First-principles data

DFT-r2SCAN run on Fe5Al4 [I4/mmm] finished: logarithmic volume derivative of the magnetic moment = 0.63, bulk modulus −V(∂P/∂V) = 138 GPa